| Compound | Symmetry | Functional | Average atomic basin volume of lithium from Bader analysis [Å³] | Average atomic basin volume of copper from Bader analysis [Å³] | Average atomic basin volume of fluorine from Bader analysis [Å³] |
|---|---|---|---|---|---|
| Li2CuF5 | C2/c | r²SCAN | 3.0 | 7.0 | 13.5 |